First-principles data

| formula | case | theory | remark | tensile surface stress along the 5.25 Å in-plane lattice vector (compression negative) [N/m] | transverse surface stress (90° to the 5.25 Å cell axis, tensile > 0) [N/m] | surface shear stress magnitude along the 5.25 Å cell vector [N/m] |
|---|---|---|---|---|---|---|
| isolated slab with 7 metal-atom layers built from bulk P21/c HfO2 in the (110) orientation | bare | r²SCAN+rVV10 | not checked against measurements | -0.57 | 4.49 | 0.03 |
| unsupported 6-cation-layer (011) slab cleaved from ferroelectric o-Hf0.5Zr0.5O2 (Pca21) | polar axis c, Hf and Zr in alternate planes, with 3 H2O taken up on each face and 1 × (H⁺ taken off on the positive face and H⁺ added on the negative face) per 37 Å² cell | r²SCAN+rVV10 | not checked against measurements | -0.71 | 1.16 | 0.00 |